Computed values

CrBaS2 [P4/nmm], FM configuration
functional: PBEsol
magnetization M: 0.99 μB per atom

Mn2Ba3S6 [I4/mmm], ferromagnetic (100) sheets with alternating magnetization
functional: BEEF-vdW
magnetization M: 0.00 μB per atom

Mn8Co4Fe [C2/m], under 8 GPa pressure
functional: PBEsol
remark: doubtful
magnetization M: 0.07 μB per atom

Al4Co3 [I4/mmm], biaxially strained by +0.75% in the (001) plane
functional: r²SCAN
magnetization M: 0.52 μB per atom

AuNi4 [Immm]
functional: PBEsol
magnetization M: 0.44 μB per atom

fcc iron, ε_[110] = -0.5%, uniaxial
functional: AM05
magnetization M: 2.36 μB per atom
measured: Fe (fcc, Fm-3m): saturation moment per atom = 2.5 μB (film, metastable fcc, epitaxial, high-spin, lattice constant 3.65 A)

Pd6RhCr [P4/mmm], biaxially strained by -2% in the (110) plane
functional: r2SCAN+rVV10
remark: doubtful
magnetization M: 0.00 μB per atom

RhNaF6 [R-3]
functional: r²SCAN
magnetization M: 0.25 μB per atom

Au3MnTi4 [P4/mmm]
functional: WC
remark: doubtful
magnetization M: 0.22 μB per atom

Ru2CaSrO6 [P4/mmm]
functional: HSE06
magnetization M: 0.44 μB per atom

Cr5Ir [P4/mmm]
functional: SCAN+rVV10
remark: doubtful
magnetization M: 0.47 μB per atom

CdNi3 [Pmm2]
functional: LDA
magnetization M: 0.15 μB per atom

Sn2Mn3 [Pnma], -2.25% (001) biaxial strain, out-of-plane dimension fixed
functional: PBEsol
magnetization M: 1.21 μB per atom

CuBa2Si2O7 [P-421m], under 6 GPa pressure
functional: r2SCAN0
magnetization M: 0.08 μB per atom

Ni3Fe [I4/mmm]
functional: PBEsol
magnetization M: 1.12 μB per atom
measured: Ni3Fe (Cu3Au type, Pm-3m): saturation moment per atom = 1.2 μB (0 K, ordered state)

Ru6TiGe6 [P6/mmm], keeping the TiCo6Ge6 lattice
functional: HISS
magnetization M: 0.33 μB per atom

Gd6GeTe3Se2 [C2/m]
functional: HISS
remark: not the ground state
magnetization M: 3.63 μB per atom

VHf2S2Se4 [P-3m1], ε_[0001] = +0.8%, uniaxial
functional: rVV10
magnetization M: 0.12 μB per atom

MnCo [P3m1], biaxially strained by +2.4% in the (10-10) plane
functional: PBEsol
magnetization M: 0.70 μB per atom

RhAgP2O8 [C2/m], +1% biaxial strain in the (001) plane
functional: PBEsol
magnetization M: 0.01 μB per atom

Hf3NbRu3Co [Amm2]
functional: r²SCAN
magnetization M: 0.22 μB per atom

Cu2USr2S5 [C2/m], uniaxial strain ∥ [001]: +3%, transverse dimensions constant
functional: HSE06
magnetization M: 0.20 μB per atom

PbCr [P213]
functional: PBEsol
remark: not the ground state
magnetization M: 1.70 μB per atom

VPb2O4 [I4/mmm]
functional: optB88-vdW
magnetization M: 0.14 μB per atom

VTiS4 [P-3m1], keeping the HfVS4 lattice
functional: MS-B86bl
magnetization M: 0.17 μB per atom

Ni2Li2TeO6 [C2/m]
functional: HSE06
remark: not the ground state
magnetization M: 0.36 μB per atom

VK2Br6 [Fm-3m], moments aligned ferromagnetically
functional: mBEEF
magnetization M: 0.11 μB per atom

Li2MoF6 [P312], -1.5% biaxial strain in the (0001) plane
functional: rSCAN
magnetization M: 0.22 μB per atom

HfMnTe4 [P-3m1]
functional: vdW-DF-C09
magnetization M: 0.50 μB per atom

RuMnGe [P63/mmc]
functional: HISS
magnetization M: 1.21 μB per atom

MnGe [P213], spins up-up-down-down
functional: LDA
magnetization M: 0.00 μB per atom
measured: MnGe (B20, P213): saturation moment per atom = 0.95 μB (in a saturating field, 5 K, approximate; field-induced technical saturation above about 13 T, helimagnet, magnetization curves)

AuMg2CrN [P4/mmm]
functional: MVS
remark: not the ground state
magnetization M: 0.60 μB per atom